DFT results

Sb substituting for Se in Sn3SeTe2 (P-3m1) (1 in 4) was studied in LDA, where its computed E$_{gap}$ (HOMO-LUMO) equals 0.000 eV.
A neutral missing Te atom (site 1 of 6) in MgHg$_2$Te$_3$ (P3m1, No. 156) (48-atom cell) was studied in PBEsol, where its computed E$_{gap}$ (HOMO-LUMO) equals 0.145 eV.
Pt$_4$S$_4$SeTe$_3$ (Cm, No. 8) was studied in HSE06, where its computed E$_{gap}$ (HOMO-LUMO) equals 0.000 eV.
Within r²SCAN, Co substituting for Pd in a sheet of PdF4 (1 in 4) (remark: doubtful: the moment doesn't fit the electron count, so bands are partly filled on this k-mesh) is found to have a computed E$_{gap}$ (HOMO-LUMO) of 0.000 eV.
A neutral missing H atom in FrAsH (C2/m, No. 12) (36-atom cell) was studied in HSE06, where its computed E$_{gap}$ (HOMO-LUMO) equals 0.700 eV, its total spin magnetic moment of the cell equals 1 Bohr magnetons and its largest atomic spin magnetic moment equals 0.238 Bohr magnetons.
O at the S position in Cu$_2$CdGeS$_2$Te$_2$ (Fmm2, No. 42) (1 in 8) was studied in PBEsol, where its computed E$_{gap}$ (HOMO-LUMO) equals 0.000 eV.
Within HSE06, Se substituting for As in In2Ga5As2Sb5 (Imm2) (1 in 4) is found to have a computed E$_{gap}$ (HOMO-LUMO) of 0.000 eV.
Within LDA, a neutral missing Se atom (next to 2 As) in AlAsSe$_3$ (C2/m, No. 12) (30-atom cell) (remark: doubtful: the cell, or its vacuum, may be too small for this result) is found to have a computed E$_{gap}$ (HOMO-LUMO) of 0.000 eV.
Within HSE06, As substituting for Te (site 5 of 6) in a sheet of Bi2SbGaTe6 (1 in 12) is found to have a computed E$_{gap}$ (HOMO-LUMO) of 0.000 eV.
Within r²SCAN, IrGeP (Pmn2$_1$, No. 31) is found to have a computed E$_{gap}$ (HOMO-LUMO) of 0.170 eV.
A neutral missing Gd atom (site 2 of 2) in Gd$_2$V$_2$O$_7$ (P$\bar{1}$, No. 2) (44-atom cell) was studied in r²SCAN0 (remark: not the ground state), where its computed E$_{gap}$ (HOMO-LUMO) equals 2.659 eV, its total spin magnetic moment of the cell equals 54 Bohr magnetons and its largest atomic spin magnetic moment equals 6.949 Bohr magnetons.
Within HSE06, Sb at the Si position in hexagonal WSi$_2$ (P6$_2$22, No. 180) (1 in 18) is found to have a computed E$_{gap}$ (HOMO-LUMO) of 0.000 eV.